Calculated properties

β-Rh2As, compare: structure by PBEsol against the same structure -> energy in PBEsol above the lower structure in its try's report 62 meV per atom
Li2CaF4 (Cmcm) by DFT (r2SCAN) -> computed least direct gap 8.70 eV
cubic GdRh3H4 (#223) by DFT (r2SCAN) -> shear modulus 45 GPa, Young's modulus 125 GPa
KClO3 phase II (R3m) by DFT (r2SCAN) -> net magnetic moment 0.00 μB per atom
tetragonal SrNiH2O (#123) by DFT (r2SCAN) -> formation energy -1.17 eV per atom
trigonal Zr3Co5Al3 (#156) by DFT-PBE -> volume 14.8 Å³ per atom
Rb10Li4Fe5O20 (Cmc21) by r²SCAN+U (remark: the magnetic order is undecided) -> net magnetic moment 0.26 μB per atom
monoclinic FeOCl (#8), element: Fe by r²SCAN+U+V -> mean U by linear response in r2SCAN 4.80 eV, mean V to the ligands by linear response in r2SCAN 0.65 eV
cubic Mg4Se3 (#215) by hybrid DFT (HSE06) -> computed band gap 1.03 eV
tetragonal Rb3Cu4Se8 (#83) by DFT (r2SCAN) -> net magnetic moment 0.00 μB per atom
tetragonal K2Ru2F11 (#139) by the learned potential PET-MAD, at its own relaxed structure and not DFT's -> volume in a learned potential, at its own relaxed structure 17.58 Å³ per atom, formation energy in a learned potential, at its own relaxed structures -2.138 eV per atom, energy above rivals in a learned potential, at its own relaxed structures 77 meV per atom
BaLaF5 (C2/c) by r²SCAN+rVV10 -> bulk modulus 69 GPa
orthorhombic Sc3Ru2Si3 (#63) by DFT (r2SCAN) -> net magnetic moment 0.00 μB per atom
K2AgFeI6 (P21/c) by r²SCAN+rVV10 -> volume 34.4 Å³ per atom
trigonal LiCdI3 (#156) by r²SCAN+rVV10, harmonic -> lowest optical phonon at Γ (negative if imaginary) by r2SCAN 23 cm⁻¹, highest phonon at Γ without the LO shift by r2SCAN 348 cm⁻¹, lowest phonon among the waves that double the cell (negative if imaginary) by r2SCAN 12 cm⁻¹, most imaginary phonon (negative, or 0 if there is none) by r2SCAN 0 cm⁻¹, top of the phonon spectrum by r2SCAN 382 cm⁻¹, mean phonon frequency by r2SCAN 119 cm⁻¹
melilite-type Ba2MgSi2O7 by DFT (r2SCAN) -> density 4.24 g/cm³, energy above competing phases -18 meV/atom, cohesive energy 6.14 eV/atom [experimental value: Ba2MgSi2O7 (phase not stated): density 4.26 g/cm³ (Eu-doped)]
tetragonal Na2GeVO5 (#129) by a test of r²SCAN+U's magnetic order (no splitting calculated) -> mean altermagnetic splitting in HSE06 0.000 eV
orthorhombic HfTi2N3Cl3 (#59) by DFT (r2SCAN) -> formation energy -1.90 eV per atom
PaSi2 (I41/amd), no spin by DFT (r2SCAN) -> density 8.59 g/cm³, cohesive energy 5.76 eV/atom, states at Fermi level 0.924 per eV per atom
cubic HfNbF6 (#225) by DFT (r2SCAN) -> net magnetic moment 0.00 μB per atom
Ba2PbTiO6 (P4/mmm) by hybrid DFT (HSE06) -> net magnetic moment 0.00 μB per atom
orthorhombic NbCuGa (#38) by DFT (r2SCAN) -> net magnetic moment 0.00 μB per atom
tetragonal LaFeSi (#129) by r²SCAN+rVV10 -> net magnetic moment 0.00 μB per atom
Sc4NiAs (I422) by DFT-PBE -> largest atomic moment 0.14 μB, magnetisation 0.12 T, size of the spin polarisation at Fermi level 27 %, lead of parallel spins over the best other order 1 meV per magnetic atom